According to DFT-PBEsol, AuPdNiGa [Pmmm, #47] (remark: doubtful: it relaxed to a cell whose proportions differ from the given one's by over 8%) has a heat of formation of -0.3 eV/atom.
At the DFT-PBEsol level, Sr4MgZn3 [P4/mmm, #123] shows an electronic density of states near the Fermi level (within about 0.4 eV) of 0.745 states/eV per atom.
According to HSEsol, BaZn2Si [P6_3/mmc, #194] has a volume per atom of 23 Å³ per atom.
According to DFT (LDA), Mn2Ir2Co2GaSi [P-4m2, #115] has a volume per atom of 12 Å³ per atom.
According to PET-OMAD-S (machine-learned potential), CdBe4S2Se3 [Imm2, #44] (remark: without LO-TO splitting) has a highest optical phonon frequency at Γ of 599 cm⁻¹.
At the DFT (LDA) level, CrPd8 [I4/mmm, #139] (spins ferromagnetic) (remark: doubtful: it includes the strain energy of another functional's geometry) shows a heat of formation of 0.0 eV/atom.
At the r²SCAN+D3(BJ) level, W2VS4Te2 [P3m1, #156] shows a volume per atom of 20 Å³ per atom.
According to PET-MAD-S 1.6 (machine-learned potential), Mg3Cd2HgTe6 [Cm, #8] (+3% uniaxial strain along [100]) has a volume per atom of 35 Å³ per atom.